| crystal | symmetry | system | theory | remark | mass-weighted displacement ΔQ between the charge states (+1/0) [amu^½ Å] | largest displacement of an atom between the charge states (+1/0) [Å] |
|---|---|---|---|---|---|---|
| C | Fd-3m, #227 | vacancy next to a substitutional N impurity, overall spin moment 0 μB when the defect charge is +1, 1 μB when it is 0 | HISS | may be a broken-symmetry spin state | 0.32 | 0.04 |